PBEsol gives BaSO3 (P21/m) a frequency of the lowest Γ-point optical mode (negative values denote imaginary frequencies) of 76.89 cm-1.